{"formula": "AlₓGa₁₋ₓAs (x = 0.3125)/AlAs₁₋ₓPₓ (x = 0.0625), pseudomorphic on AlAs₀.₉₃₇₅P₀.₀₆₂₅(001)", "xc": "HSE06 with spin–orbit coupling", "conduction-band offset (AlAs₀.₉₃₇₅P₀.₀₆₂₅ minus Al₀.₃₁₂₅Ga₀.₆₈₇₅As) [eV]": -0.164, "valence-band offset (Al₀.₃₁₂₅Ga₀.₆₈₇₅As minus AlAs₀.₉₃₇₅P₀.₀₆₂₅) [eV]": 0.437, "calculated energy gap of Al₀.₃₁₂₅Ga₀.₆₈₇₅As [eV]": 1.72, "calculated energy gap of AlAs₀.₉₃₇₅P₀.₀₆₂₅ [eV]": 1.99}
{"formula": "AlₓGa₁₋ₓP (x = 0.9375)/gallium phosphide, pseudomorphic on GaAs₀.₅P₀.₅(110)", "xc": "HSE06 with spin–orbit coupling", "conduction-band offset (GaP minus Al₀.₉₃₇₅Ga₀.₀₆₂₅P) [eV]": 0.505, "valence-band offset (Al₀.₉₃₇₅Ga₀.₀₆₂₅P minus GaP) [eV]": -0.570, "calculated energy gap of Al₀.₉₃₇₅Ga₀.₀₆₂₅P [eV]": 2.17, "calculated energy gap of GaP [eV]": 2.10}
{"formula": "In₀.₂₅Al₀.₁₈₇₅Ga₀.₅₆₂₅As/Al₀.₈₇₅Ga₀.₁₂₅As₀.₇₅Sb₀.₂₅, pseudomorphic on GaAs(001)", "xc": "HSE06 with spin–orbit coupling", "conduction-band offset (Al₀.₈₇₅Ga₀.₁₂₅As₀.₇₅Sb₀.₂₅ minus In₀.₂₅Al₀.₁₈₇₅Ga₀.₅₆₂₅As) [eV]": 0.132, "valence-band offset (In₀.₂₅Al₀.₁₈₇₅Ga₀.₅₆₂₅As minus Al₀.₈₇₅Ga₀.₁₂₅As₀.₇₅Sb₀.₂₅) [eV]": 0.0168, "calculated energy gap of In₀.₂₅Al₀.₁₈₇₅Ga₀.₅₆₂₅As [eV]": 1.26, "calculated energy gap of Al₀.₈₇₅Ga₀.₁₂₅As₀.₇₅Sb₀.₂₅ [eV]": 1.41}
{"formula": "In₀.₇₅Al₀.₁₈₇₅Ga₀.₀₆₂₅As₀.₇₅Sb₀.₂₅/InₓGa₁₋ₓSb (x = 0.4375), pseudomorphic on GaSb(001)", "xc": "HSE06 with spin–orbit coupling", "conduction-band offset (In₀.₄₃₇₅Ga₀.₅₆₂₅Sb minus In₀.₇₅Al₀.₁₈₇₅Ga₀.₀₆₂₅As₀.₇₅Sb₀.₂₅) [eV]": 0.502, "valence-band offset (In₀.₇₅Al₀.₁₈₇₅Ga₀.₀₆₂₅As₀.₇₅Sb₀.₂₅ minus In₀.₄₃₇₅Ga₀.₅₆₂₅Sb) [eV]": -0.607, "calculated energy gap of In₀.₇₅Al₀.₁₈₇₅Ga₀.₀₆₂₅As₀.₇₅Sb₀.₂₅ [eV]": 0.431, "calculated energy gap of In₀.₄₃₇₅Ga₀.₅₆₂₅Sb [eV]": 0.326}